* Mn2FeAl [P4/mmm], on the lattice of Mn2FeGa: HSE (remark: doubtful: it relaxed to a cell whose proportions differ from the given one's by over 8%) density of states within about 0.2 eV of the Fermi energy 0.309 states/eV per atom, degree of spin polarisation around EF -10.85 %, largest on-site spin moment 4.091 Bohr magnetons
* HfAl5 intermetallic [Cmmm], uniaxial strain ∥ [001]: +2%, transverse dimensions constant: r2SCAN-L density of states within about 0.2 eV of the Fermi energy 0.549 states/eV per atom, elastic strain energy 2.306 meV/atom, σ (uniaxial, tension positive) 2.758 GPa